Computed values

MgCd2ZnTe4 (I-4) by MS-B86bl → V/N 33.6 A^3/atom